Calculated properties

Ba2NI in #160 | r2SCAN+rVV10 | ΔHf -1.31 eV per atom
ReTcZn in #164 | DFT-r2SCAN | ΔHf -0.03 eV per atom
L21 ScAg2In | r2SCAN+rVV10 | ΔHf -0.35 eV per atom
SiBr2 in Pnma | r2SCAN+rVV10 | ΔHf -0.70 eV per atom